Task: estimate the r²SCAN result for Y-doped wurtzite GaN with Y on 16.7% of cation sites ((0001) film, -2% epitaxial strain, one Ga₄₀Y₈N₄₈ SQS supercell, single-domain state) (remark: not checked against measurements).
Answer: elastic constant C11 306 GPa, elastic constant C12 149 GPa, elastic constant C13 120 GPa, elastic constant C33 318 GPa and elastic constant C44 68 GPa

Task: estimate the PBEsol result for HfO₂ (Pca2₁) ((001) film, -1% biaxial strain, single domain, axis 1 = long axis, axis 3 ∥ P (fluorite reference)) (remark: not checked against measurements).
Answer: elastic constant C11 433 GPa, elastic constant C22 407 GPa, elastic constant C33 407 GPa, elastic constant C23 142 GPa, elastic constant C13 134 GPa and elastic constant C12 180 GPa

Q: What does PBEsol give for wurtzite Al₀.₇₅Sc₀.₂₅N alloyed with Ca at 4.17% of the metal sites and O at 4.17% of the non-metal sites (stress-free, Al₃₄Sc₁₂Ca₂N₄₆O₂ SQS supercell, one configuration, monodomain) (remark: not checked against measurements)?
A: The elastic constant C11 is 294 GPa, the elastic constant C12 is 142 GPa, the elastic constant C13 is 124 GPa, the elastic constant C33 is 210 GPa and the elastic constant C44 is 93 GPa.

Q: What does r²SCAN give for polar o-ZrO₂ co-doped on the cation sublattice with Mg (3.12%) and Ta (6.25%) (fully relaxed, one Zr₂₉Ta₂MgO₆₄ special quasirandom structure (SQS), single-domain, x_1 along the long axis and x_3 along P, with P referenced to fluorite) (remark: not checked against measurements)?
A: The elastic constant C11 is 337 GPa, the elastic constant C22 is 381 GPa, the elastic constant C33 is 375 GPa, the elastic constant C23 is 122 GPa, the elastic constant C13 is 94 GPa and the elastic constant C12 is 127 GPa.

Q: What does r²SCAN give for polar orthorhombic Hf₀.₅Zr₀.₅O₂ (space group 29) with cation-site Al at 6.25% and compensating O vacancies on 1.56% of the O sublattice ((111) layer strained biaxially by -1%, random alloy modelled by a single Hf₁₅Zr₁₅Al₂O₆₃ SQS, no domain walls, long axis as 1 and polarization direction as 3, fluorite taken as the nonpolar reference) (remark: not checked against measurements)?
A: The elastic constant C11 is 336 GPa, the elastic constant C22 is 402 GPa, the elastic constant C33 is 405 GPa, the elastic constant C23 is 136 GPa, the elastic constant C13 is 106 GPa and the elastic constant C12 is 134 GPa.

Task: estimate the r²SCAN result for Pca2_1 HfO₂:(La,Gd) with 3.12% La and 3.12% Gd on the cation sublattice and 1.56% charge-compensating V_O on the O sublattice (fully relaxed, one Hf₃₀LaGdO₆₃ special quasirandom structure (SQS), single-domain, x_1 along the long axis and x_3 along P, with P referenced to fluorite) (remark: not checked against measurements).
Answer: elastic constant C11 364 GPa, elastic constant C22 380 GPa, elastic constant C33 381 GPa, elastic constant C23 123 GPa, elastic constant C13 107 GPa and elastic constant C12 138 GPa

Q: What does r²SCAN give for polar orthorhombic (Pca21) HfO2 with Si on 6.25% of the cation sites ((111) film at 0% biaxial strain, one quasi-random Hf30Si2O64 cell, single domain, axis 1 the long one and 3 along the polarization as counted from fluorite) (remark: not checked against measurements)?
A: The elastic constant C11 is 252 GPa, the elastic constant C22 is 390 GPa, the elastic constant C33 is 374 GPa, the elastic constant C23 is 135 GPa, the elastic constant C13 is 59 GPa and the elastic constant C12 is 112 GPa.

Task: estimate the r²SCAN result for wurtzite ZnO with scandium substituted on 4.17% of cation sites and a compensating cation-vacancy concentration of 2.08% of cation sites (stress-free, Zn₄₅Sc₂O₄₈ SQS supercell, one configuration, monodomain) (remark: not checked against measurements).
Answer: elastic constant C11 195 GPa, elastic constant C12 119 GPa, elastic constant C13 96 GPa, elastic constant C33 140 GPa and elastic constant C44 37 GPa

Task: estimate the PBEsol result for wurtzite-phase Al₀.₇₅Sc₀.₂₅N in which arsenic occupies 2.08% of the anion positions (stress-free, Al₃₆Sc₁₂N₄₇As SQS supercell, one configuration, monodomain) (remark: not checked against measurements).
Answer: elastic constant C11 304 GPa, elastic constant C12 145 GPa, elastic constant C13 122 GPa, elastic constant C33 228 GPa and elastic constant C44 95 GPa

Q: What does PBEsol give for Pca2₁ HfO₂ with 6.25% Ti on the cation sites ((001) layer strained biaxially by +1%, random alloy modelled by a single Hf₃₀Ti₂O₆₄ SQS, no domain walls, long axis as 1 and polarization direction as 3, fluorite taken as the nonpolar reference) (remark: not checked against measurements)?
A: The elastic constant C11 is 274 GPa, the elastic constant C22 is 367 GPa, the elastic constant C33 is 359 GPa, the elastic constant C23 is 106 GPa, the elastic constant C13 is 69 GPa and the elastic constant C12 is 87 GPa.

Task: estimate the PBEsol result for polar orthorhombic HfO₂ (space group 29) with cation-site Mn at 9.38% and compensating O vacancies on 4.69% of the O sublattice (fully relaxed, one Hf₂₉Mn₃O₆₁ special quasirandom structure (SQS), single-domain, x_1 along the long axis and x_3 along P, with P referenced to fluorite) (remark: not checked against measurements; the polar phase is strongly distorted).
Answer: elastic constant C11 306 GPa, elastic constant C22 367 GPa, elastic constant C33 382 GPa, elastic constant C23 123 GPa, elastic constant C13 96 GPa and elastic constant C12 117 GPa

Task: estimate the HSE06 result for polar orthorhombic (Pca21) HfO2 with Sc on 18.8% of the cation sites and compensating vacancies on 4.69% of the O sites (stress-free, one quasi-random Hf26Sc6O61 cell, single domain, axis 1 the long one and 3 along the polarization as counted from fluorite) (remark: not checked against measurements; the polar phase is strongly distorted; a more distorted form of the stress-free polar phase is lower).
Answer: elastic constant C11 322 GPa, elastic constant C22 391 GPa, elastic constant C33 409 GPa, elastic constant C23 121 GPa, elastic constant C13 85 GPa and elastic constant C12 114 GPa